* orthorhombic UFeNi (space group Imma): r2SCAN crystallographic density D_x 13.39 g/cm³, energy above the lowest-energy combination of other phases 126 meV per atom, crystal binding energy relative to isolated atoms 5.00 eV atom⁻¹, density of states at the Fermi energy 1.27 per eV per atom
* tetragonal rubidium aluminate (space group P4_12_12): PBE crystallographic density D_x 3.71 g/cm³, crystal binding energy relative to isolated atoms 5.12 eV atom⁻¹
* orthorhombic CsAuO2 (space group Cmcm): PBE crystallographic density D_x 5.79 g/cm³, energy above the lowest-energy combination of other phases -160 meV per atom, crystal binding energy relative to isolated atoms 3.32 eV atom⁻¹
* Fe11Co3Ir2 (space group P4/mmm): r2SCAN crystallographic density D_x 10.12 g/cm³, energy above the lowest-energy combination of other phases 15 meV per atom, crystal binding energy relative to isolated atoms 5.14 eV atom⁻¹, density of states at the Fermi energy 0.40 per eV per atom
* Ba2Bi2O2Se3 (space group C2/m): r2SCAN+rVV10 crystallographic density D_x 6.74 g/cm³, energy above the lowest-energy combination of other phases -53 meV per atom, crystal binding energy relative to isolated atoms 4.33 eV atom⁻¹
* tetragonal NpTe2 (space group P4/nmm): r2SCAN+rVV10 crystallographic density D_x 9.09 g/cm³, energy above the lowest-energy combination of other phases -43 meV per atom, crystal binding energy relative to isolated atoms 4.53 eV atom⁻¹, density of states at the Fermi energy 0.20 per eV per atom
* orthorhombic CsGeBr2Cl (space group Pmn2_1): r2SCAN+rVV10 crystallographic density D_x 3.91 g/cm³, energy above the lowest-energy combination of other phases -3 meV per atom, crystal binding energy relative to isolated atoms 3.16 eV atom⁻¹
* TiIrGa (space group P63/mmc): PBE crystallographic density D_x 11.44 g/cm³, energy above the lowest-energy combination of other phases -42 meV per atom, crystal binding energy relative to isolated atoms 5.76 eV atom⁻¹, density of states at the Fermi energy 0.57 per eV per atom
* K3WP3 (space group C2/m): PBE crystallographic density D_x 2.95 g/cm³, energy above the lowest-energy combination of other phases 87 meV per atom, crystal binding energy relative to isolated atoms 3.42 eV atom⁻¹
* tetragonal PrSiB3 (space group P4/mbm): PBE crystallographic density D_x 5.10 g/cm³, energy above the lowest-energy combination of other phases 83 meV per atom, density of states at the Fermi energy 0.20 per eV per atom
* orthorhombic YIrSi (space group Pnma): r2SCAN crystallographic density D_x 9.56 g/cm³, energy above the lowest-energy combination of other phases -23 meV per atom, crystal binding energy relative to isolated atoms 6.45 eV atom⁻¹, density of states at the Fermi energy 0.33 per eV per atom
* orthorhombic Mn3Fe2SiO8 (space group Imm2): r2SCAN+U crystallographic density D_x 4.72 g/cm³
* Pd4HgZn2Sn (space group P4/mmm): r2SCAN crystallographic density D_x 11.45 g/cm³, energy above the lowest-energy combination of other phases 89 meV per atom, crystal binding energy relative to isolated atoms 3.29 eV atom⁻¹, density of states at the Fermi energy 0.44 per eV per atom
* alpha-potassium bifluoride: r2SCAN+rVV10 crystallographic density D_x 2.51 g/cm³, energy above the lowest-energy combination of other phases -47 meV per atom, crystal binding energy relative to isolated atoms 3.72 eV atom⁻¹; vs observed: density 2.37 g/cm³ (tetragonal, 298 K)
* tetragonal Zr2TcH6 (space group I4/mmm): r2SCAN crystallographic density D_x 6.42 g/cm³, crystal binding energy relative to isolated atoms 3.93 eV atom⁻¹, density of states at the Fermi energy 0.233 per eV per atom
* Li6OsO6 (space group R-3): r2SCAN crystallographic density D_x 4.52 g/cm³, energy above the lowest-energy combination of other phases -7 meV per atom, crystal binding energy relative to isolated atoms 4.54 eV atom⁻¹
* orthorhombic molybdenum difluoride dioxide (space group Fmm2): r2SCAN+rVV10 crystallographic density D_x 4.37 g/cm³, energy above the lowest-energy combination of other phases -32 meV per atom, crystal binding energy relative to isolated atoms 5.15 eV atom⁻¹; vs observed: MoO2F2 (phase not stated): density 3.49 g/cm³ (298 K)
* hexagonal ScBeB (space group P6_3/mmc): r2SCAN crystallographic density D_x 3.09 g/cm³, crystal binding energy relative to isolated atoms 5.07 eV atom⁻¹, density of states at the Fermi energy 0.386 per eV per atom
* orthorhombic LiCrSnO4 (space group Imma): r2SCAN crystallographic density D_x 5.12 g/cm³, energy above the lowest-energy combination of other phases 36 meV per atom, crystal binding energy relative to isolated atoms 4.96 eV atom⁻¹
* hexagonal K2LiP (space group P6_3/mmc): r2SCAN+rVV10 crystallographic density D_x 1.79 g/cm³, energy above the lowest-energy combination of other phases 46 meV per atom, crystal binding energy relative to isolated atoms 2.22 eV atom⁻¹
* tetragonal Mg5SiAs2 (space group I-4m2): r2SCAN+rVV10 crystallographic density D_x 2.73 g/cm³, energy above the lowest-energy combination of other phases 43 meV per atom, crystal binding energy relative to isolated atoms 3.02 eV atom⁻¹
* monoclinic BPN2F2 (space group Pc): optB86b-vdW crystallographic density D_x 2.74 g/cm³
* K2AgF6 (space group I4/mmm): r2SCAN crystallographic density D_x 3.52 g/cm³, crystal binding energy relative to isolated atoms 3.09 eV atom⁻¹
* Li4Ti2V3O9 (space group C2/m): r2SCAN+U crystallographic density D_x 4.30 g/cm³, energy above the lowest-energy combination of other phases -1 meV per atom